Calculated properties

- InGa2AlAs4 [Pmm2], +2.4% biaxial strain in the (100) plane: HSE06 hybrid DFT a-axis length 4.035 Å, lattice parameter b 4.187 Å, c-axis length 11.89 Å, crystal density 4.803 g cm⁻³, mean nearest-neighbour (NN) spacing 2.508 Å, minimum first-shell distance around In 2.632 Å
- Pb3CdSSe3 [Imm2], -1% biaxial strain in the (001) plane: r²SCAN+rVV10 a-axis length 4.061 Å, lattice parameter b 8.464 Å, c-axis length 12.33 Å, crystal density 7.859 g cm⁻³, mean nearest-neighbour (NN) spacing 2.769 Å, minimum first-shell distance around Pb 2.695 Å
- V2Ru3Zn [P4/mmm]: r2SCAN meta-GGA (remark: doubtful: the k-mesh, or the interpolation on it, may be too coarse) a-axis length 2.991 Å, c-axis length 8.963 Å
- HgSb2Se2Cl2 [C2/m]: r2SCAN meta-GGA a-axis length 14.83 Å, lattice parameter b 3.969 Å, c-axis length 7.344 Å, crystal density 5.411 g cm⁻³, mean nearest-neighbour (NN) spacing 2.800 Å, cell angle beta (conventional cell) 107.2 °
- In4AsSb3 [Amm2]: r2SCAN meta-GGA a-axis length 4.560 Å, lattice parameter b 9.125 Å, c-axis length 12.89 Å, crystal density 5.571 g cm⁻³, mean nearest-neighbour (NN) spacing 2.748 Å
- InAl3PAs3 [Pmm2], -2% uniaxial strain along [010]: r2SCAN meta-GGA a-axis length 4.052 Å, lattice parameter b 3.969 Å, c-axis length 11.58 Å, crystal density 4.025 g cm⁻³, mean nearest-neighbour (NN) spacing 2.446 Å, minimum first-shell distance around As 2.437 Å
- LiCuGa2Se2S2 [C2], -2.4% biaxial strain in the (010) plane: HSE06 hybrid DFT a-axis length 7.652 Å, lattice parameter b 11.04 Å, c-axis length 5.397 Å, crystal density 4.375 g cm⁻³, mean nearest-neighbour (NN) spacing 2.334 Å, minimum first-shell distance around Ga 2.300 Å
- CaSnS3 [Pnma]: r2SCAN meta-GGA a-axis length 7.032 Å, lattice parameter b 9.593 Å, c-axis length 6.638 Å, crystal density 3.782 g cm⁻³, mean nearest-neighbour (NN) spacing 2.608 Å
- InAlSe3 [C2/m], at 6 GPa: r²SCAN+D3(BJ) a-axis length 12.51 Å, lattice parameter b 3.779 Å, c-axis length 9.810 Å, crystal density 5.439 g cm⁻³, mean nearest-neighbour (NN) spacing 2.399 Å, minimum first-shell distance around Se 2.303 Å
- CeSnO4 [P4/mmm], -3% biaxial strain in the (001) plane: HSE06 hybrid DFT a-axis length 3.593 Å, c-axis length 5.336 Å, crystal density 7.783 g cm⁻³, mean nearest-neighbour (NN) spacing 2.205 Å, minimum first-shell distance around Ce 2.290 Å, longest Ce–X distance (X = first-shell neighbor) 2.290 Å
- Zn3PdAg [C2/c], at 2.5 GPa: r2SCAN meta-GGA a-axis length 4.609 Å, lattice parameter b 13.94 Å, c-axis length 4.716 Å, crystal density 9.463 g cm⁻³, mean nearest-neighbour (NN) spacing 2.636 Å, minimum first-shell distance around Zn 2.606 Å
- Zr2InAl [I-4m2]: r2SCAN meta-GGA a-axis length 4.168 Å, c-axis length 9.717 Å, crystal density 6.380 g cm⁻³, mean nearest-neighbour (NN) spacing 2.947 Å